Simulation summary

1. tetragonal intermetallic Ti₄CoCu₃ in I4mm, (100) face, 6.4 Å thick film: r2SCAN work function Φ 4.21 eV
2. Mg2InCr3S8 in R-3m, Cu substituting for Mg, 1 in 4: r2SCAN (remark: not the ground state) cell parameter a 7.199 angstrom, unit cell dimension c 18.09 angstrom, average distance from the dopant site to its 4 nearest neighbors 2.347 angstrom, relative change in volume per atom -2.097 %
3. Ca2Pt6Si3 in P31m, Sn substituting for Si, 1 in 9: BEEF-vdW density of states within about 0.4 eV of the Fermi energy 0.410 states/eV per atom
4. tetragonal scandium cobalt nickel carbide ScCo₂NiC in P4/mmm, neutral Sc antisite on the Ni site (ScNi), 30-atom host supercell: HSEsol density of states within about 0.4 eV of the Fermi energy 0.257 states/eV per atom
5. SrPd2GaSi in P4/nmm, neutral Pd vacancy (4-fold site), 40-atom cell, from the pure elements: r2SCAN formation energy 2.05 eV
6. orthorhombic intermetallic ZrVNi in Amm2, neutral Zr vacancy (Vac_{Zr}) (next to 5 Ni, 7 V and 4 Zr), 36-atom host supercell, chemical potentials taken from the elemental phases: HSE06 (remark: doubtful: it includes the strain energy of another functional's geometry) formation energy 3.01 eV
7. In7GaPAs7 in P1, Te substituting for As (site 5 of 7), 1 in 14: r2SCAN calculated E_gap (HOMO-LUMO) 0.000 eV
8. monoclinic copper vanadium oxide Cu₃V₂O₈ in P2₁/c, Ag on the Cu site (Ag_{Cu}) (site 2 of 2), 1 of 6 replaced: BLYP (remark: not the ground state; doubtful: the moment doesn't fit the electron count, so bands are partly filled on this k-mesh) net spin magnetisation per cell 2.887 μB, highest spin moment of any atom 0.508 μB